Calculated properties

the dissociation of gaseous RuH into Ru and H atoms was studied in PBE0-D3(BJ)//ωB97X-D3(BJ) (remark: not checked against measurements; an atom's spin-orbit lowering may be too small), where its bond dissociation energy at 0 K equals 2.56 eV.